First-principles data

Task: estimate the HSE06 ΔSCF on r²SCAN+rVV10 geometries result for a surface Zr atom (bonded to 6 O, and to Cl of the adsorbate; 1.3 Å below the adsorbate-free surface's top heavy atom; one of 2 alike) beside intact adsorbed BCl3 on bare monoclinic ZrO2(-111) (coverage 0.75 per nm²) (remark: its lab check passed, but had no case like this; its calibration, in a metal, may not carry over; less sure for a transition metal in a compound).
Answer: E_B(Zr 3d5/2) (adsorbate-free surface E_vac = 0, calibrated to one experimental line) 186.85 eV